Within HISS, Ni$_{14}$PtFe (Amm2) is found to have a density of states within about 0.4 eV of the Fermi energy of 0.273 states/eV per atom, a near-E$_F$ spin polarization of -18.88 % and a max. atomic spin moment m$_s$ of 3.428 μ_B.
NiVO4 (Imma) (+2.4% biaxial strain in the (001) plane) was studied in GAM, where its density of states within about 0.4 eV of the Fermi energy equals 0.507 states/eV per atom, its near-E$_F$ spin polarization equals -11.42 % and its max. atomic spin moment m$_s$ equals 1.040 μ_B.
Within PBEsol, Ta2V2NbCr7Mo4 (I-42m) is found to have a density of states within about 0.4 eV of the Fermi energy of 0.682 states/eV per atom.
MgFeMnV (F-43m) was studied in LDA (remark: doubtful), where its density of states within about 0.4 eV of the Fermi energy equals 1.171 states/eV per atom, its near-E$_F$ spin polarization equals -29.90 % and its max. atomic spin moment m$_s$ equals 2.673 μ_B.
Within SCAN+rVV10, Au$_2$AgPd$_4$ (C2/c) is found to have a density of states within about 0.4 eV of the Fermi energy of 1.022 states/eV per atom.
Within LDA, Sn$_4$NbS$_6$Se$_4$ (P3m1) (+3.6% shear, axes [11-20] and [1-100]) is found to have a density of states within about 0.4 eV of the Fermi energy of 0.199 states/eV per atom.
Y6AsBi3Sb2 (C2) (-1.5% uniaxial strain along [100]) was studied in TASK, where its density of states within about 0.4 eV of the Fermi energy equals 0.076 states/eV per atom.
Within r²SCAN, C$_{10}$H$_6$Br$_2$AuI$_4$N$_2$ (P-1) (remark: doubtful: the average over energy may be far from the value at the Fermi level itself, and can even change the other way) is found to have a density of states within about 0.4 eV of the Fermi energy of 0.112 states/eV per atom.
CdAl$_5$Ag$_9$ (R3) was studied in BEEF-vdW, where its density of states within about 0.4 eV of the Fermi energy equals 0.301 states/eV per atom.
Within MS2, PtMgSi (Pnma) is found to have a density of states within about 0.4 eV of the Fermi energy of 0.299 states/eV per atom.
Within vdW-DF-cx, RuOs$_3$Ta$_{12}$ (I4/mmm) is found to have a density of states within about 0.4 eV of the Fermi energy of 0.525 states/eV per atom.
Within HISS, Ni$_3$Mn$_3$Y$_5$Mg (Imm2) is found to have a density of states within about 0.4 eV of the Fermi energy of 0.293 states/eV per atom, a near-E$_F$ spin polarization of 69.03 % and a max. atomic spin moment m$_s$ of 4.477 μ_B.
NiCo$_2$Ti$_3$ (C2/c) (-1.5% [001] uniaxial strain) was studied in vdW-DF, where its density of states within about 0.4 eV of the Fermi energy equals 0.735 states/eV per atom.
Within PBEsol, Sn$_2$CuPd$_9$ (P4/mmm) is found to have a density of states within about 0.4 eV of the Fermi energy of 0.800 states/eV per atom.
Within rev-vdW-DF2, Ge$_3$Bi$_2$Te$_6$ (R3m) ([11-20] axis strained by +1.5%, remaining dimensions unchanged) is found to have a density of states within about 0.4 eV of the Fermi energy of 0.219 states/eV per atom.
Within r²SCAN, Ag$_3$Sr$_2$BaO$_6$ (C2/m) is found to have a density of states within about 0.4 eV of the Fermi energy of 0.153 states/eV per atom.